| compound | case | theory | remark | result |
|---|---|---|---|---|
| oxidation of the Ga–As bond in Ga(OH)$_{2}$(H$_{2}$O)-AsH$_{2}$ (a cluster model of GaAs) by aqueous H$_{2}$O$_{2}$ in the presence of H$_{3}$O⁺ | 3 further explicit waters, etchant at 1 mol/L, its parts already together, multistep oxidation | LC-ωPBE-D3(BJ)/SMD//B3LYP-D4 | this method missed its lab check; includes the metal's uptake of water; the metal may hold too few waters | Gibbs energy of the first transition state relative to the separated reactants (Ga-O forms and H transfer, 25 °C) 12.9 kJ/mol; Gibbs energy of the intermediate relative to the separated reactants (with the bond whole and a new group other than water on the metal, 25 °C) -34.6 kJ/mol; Gibbs energy of the second transition state relative to the separated reactants (Ga-O forms, As-O forms, Ga-As breaks, O-O breaks and 2 H transfers, 25 °C) 93.0 kJ/mol |
| the aqueous oxidation of the Ge-Si bond of Ge(SiH3)F2-SiH3 (a cluster model of SiGe) by HO2⁻ | 3 further explicit waters, etchant at 1 mol/L, multistep oxidation | LC-ωPBE-D3(BJ)/SMD//B3LYP-D4 | this method missed its lab check; no saddle was found, so a constrained structure stands in for it | Gibbs energy of the first transition state relative to the separated reactants (Ge-O forms, 25 °C) 15.2 kJ/mol; Gibbs energy of the third transition state relative to the separated reactants (Ge-Si breaks, 25 °C) 22.2 kJ/mol |
| Si–Si bond cleavage in the SiGe cluster model SiF$_{3}$-Si(GeH$_{3}$)$_{3}$ by OH⁻ in aqueous solution | 3 further explicit waters, etchant at 1 mol/L, associative path | ωB97M-V/SMD//B3LYP-D4 | this method missed its lab check | Gibbs energy of the first transition state relative to the separated reactants (Si-O forms and 2 H transfers, 25 °C) 40.6 kJ/mol; Gibbs energy of the first intermediate relative to the separated reactants (adduct, 25 °C) -70.3 kJ/mol; Gibbs energy of the second transition state relative to the separated reactants (Si-O forms, 25 °C) -36.0 kJ/mol; Gibbs energy of the second intermediate relative to the separated reactants (adduct, 25 °C) -37.8 kJ/mol; Gibbs energy of the third transition state relative to the separated reactants (Si-Si breaks, 25 °C) -21.3 kJ/mol; Gibbs energy of the third intermediate relative to the separated reactants (with the bond broken and a new group on the center, 25 °C) -42.0 kJ/mol |
| cleavage of the SiF$_{2}$-O Si-O bond in ring SiF$_{2}$O(SiH$_{2}$O) (strained-SiO$_{2}$ cluster model) by HF in the presence of H$_{3}$O⁺, in water | 3 further explicit waters, etchant at 1 mol/L, its parts already together, associative path | DLPNO-CCSD(T)/CBS//B3LYP-D4 plus ωB97M-V/SMD solvation | this method missed its lab check; in ωB97M-V/SMD it lies below a neighboring minimum, so is no barrier from that side | Gibbs energy of the first transition state relative to the separated reactants (Si-F forms and H transfer, 25 °C) 38.8 kJ/mol; Gibbs energy of the second transition state relative to the separated reactants (Si-O breaks and H transfer, 25 °C) -37.1 kJ/mol |
| acid hydrolysis of the Si–H bond in Si(OH)$_{3}$-H by aqueous H$_{3}$O⁺ | 3 further explicit waters, etchant at 1 mol/L, associative path | PBE0-D3(BJ)/SMD//B3LYP-D4 | this method missed its lab check; in ωB97M-V/SMD it lies below a neighboring minimum, so is no barrier from that side; probably too high, as the hydronium must stay beside the bond | Gibbs energy of the first transition state relative to the separated reactants (Si-O forms and H transfer, 25 °C) 61.6 kJ/mol |
| aqueous cleavage of the Ge-O bond of Ge(GeH3)3-OH (a cluster model of germanium) by water | 3 further explicit waters, in pure water, associative path | ωB97M-V/C-PCM//B3LYP-D4 | this method missed its lab check; in ωB97M-V/SMD it lies below a neighboring minimum, so is no barrier from that side | Gibbs energy of the first transition state relative to the separated reactants (Ge-O forms and 2 H transfers, 25 °C) 109.6 kJ/mol; Gibbs energy of the second transition state relative to the separated reactants (Ge-O breaks and 2 H transfers, 25 °C) 108.9 kJ/mol |
| the aqueous cleavage of the Si-H bond of SiH(GeH3)(OH)-H (a cluster model of SiGe) by HF | 3 further explicit waters, etchant at 1 mol/L, associative path | LC-ωPBE-D3(BJ)/SMD//B3LYP-D4 | this method missed its lab check; in ωB97M-V/SMD it lies below a neighboring minimum, so is no barrier from that side | Gibbs energy of the first transition state relative to the separated reactants (Si-F forms and 2 H transfers, 25 °C) 53.7 kJ/mol |
| reaction SiF$_{3}$-SiH$_{3}$ + NH$_{2}$O⁻ (Si-Si cleavage, aqueous, Si cluster model) | 3 further explicit waters, etchant at 1 mol/L, associative path | ωB97M-V/SMD//B3LYP-D4 | this method missed its lab check; no saddle was found, so a constrained structure stands in for it | Gibbs energy of the first transition state relative to the separated reactants (Si-N forms, 25 °C) 38.3 kJ/mol |
| the aqueous cleavage of the B-O bond of B(OH)F-OSi(OH)3 (a cluster model of borosilicate glass) by F⁻ with NH4⁺ | 3 further explicit waters, etchant at 1 mol/L, its parts already together, associative path | PBE0-D3(BJ)/SMD//B3LYP-D4 | this method missed its lab check; in ωB97M-V/SMD it lies below a neighboring minimum, so is no barrier from that side | Gibbs energy of the first transition state relative to the separated reactants (B-F forms, 25 °C) 12.3 kJ/mol; Gibbs energy of the second transition state relative to the separated reactants (H transfer, 25 °C) 23.9 kJ/mol |
| aqueous cleavage of the Si-Si bond of SiF-Si at a corner of a ten-atom cage cut from silicon and capped with H, as on a (111) face (a cluster model of silicon) by acid hydrolysis with H3O⁺ | 3 further explicit waters, etchant at 1 mol/L, associative path | ωB97M-V/SMD//B3LYP-D4 | this method missed its lab check; probably too high, as the hydronium must stay beside the bond | Gibbs energy of the first transition state relative to the separated reactants (Si-O forms and H transfer, 25 °C) 119.7 kJ/mol; Gibbs energy of the first intermediate relative to the separated reactants (adduct, 25 °C) 115.1 kJ/mol; Gibbs energy of the second intermediate relative to the separated reactants (with the bond broken and a new group on the center, 25 °C) 164.9 kJ/mol; Gibbs energy of the product complex relative to the separated reactants (25 °C) -31.5 kJ/mol |
| aqueous oxidation of the Si-Si bond of SiF3-SiH2BH3⁻ (a cluster model of boron-doped silicon) by H2O2 | 3 further explicit waters, etchant at 1 mol/L, multistep oxidation | DLPNO-CCSD(T)/CBS//B3LYP-D4 plus ωB97M-V/SMD solvation | this method missed its lab check; in ωB97M-V/SMD it lies below a neighboring minimum, so is no barrier from that side | Gibbs energy of the first transition state relative to the separated reactants (Si-O forms and H transfer, 25 °C) 64.1 kJ/mol |
| acidic hydrolysis of Si(OH)$_{2}$F-OH at the Si-O bond by H$_{3}$O⁺ in aqueous solution | 3 further explicit waters, etchant at 1 mol/L, associative path | DLPNO-CCSD(T)/CBS//B3LYP-D4 plus ωB97M-V/SMD solvation | this method missed its lab check; in ωB97M-V/SMD it lies below a neighboring minimum, so is no barrier from that side; probably too high, as the hydronium must stay beside the bond | Gibbs energy of the first transition state relative to the separated reactants (Si-O forms, 25 °C) 66.0 kJ/mol; Gibbs energy of the second transition state relative to the separated reactants (H transfer, 25 °C) 64.1 kJ/mol; Gibbs energy of the third transition state relative to the separated reactants (H transfer, 25 °C) 65.8 kJ/mol |